Simulation summary

a Si dangling bond (backed by two C and one N) near the interface of nitrided SiO2 on 4H-SiC(11-20) (0.6 Å into the 4H-SiC from interface 1, total charge +1, reaction: Si-H + H on an anion → bare Si + H2) was studied in HSE06 (remark: one path at one site in one model; this method missed its lab check), where its energy of the initial state relative to the neutral dangling bond alone, H2 in the gas and a hole at the valence edge of 4H-SiC equals -3.27 eV, its energy of the transition state relative to the neutral dangling bond alone, H2 in the gas and a hole at the valence edge of 4H-SiC equals -1.15 eV and its energy of the final state relative to the neutral dangling bond alone, H2 in the gas and a hole at the valence edge of 4H-SiC equals -1.55 eV.
Within HISS, a Si DB backed by three C atoms near the 4H-SiC(0001)/Al₂O₃ interface (0.8 Å into the 4H-SiC from interface 1, the Si face, (0001), of 4H-SiC against Al2O3, total charge +1, reaction: Si-H + H on an anion → bare Si + H2) (remark: one path at one site in one model; the same calculation in HSE06 missed its lab check) is found to have an energy of the initial state relative to the neutral dangling bond alone, H2 in the gas and a hole at the valence edge of 4H-SiC of -3.81 eV, an energy of the transition state relative to the neutral dangling bond alone, H2 in the gas and a hole at the valence edge of 4H-SiC of -2.01 eV and an energy of the final state relative to the neutral dangling bond alone, H2 in the gas and a hole at the valence edge of 4H-SiC of -2.10 eV.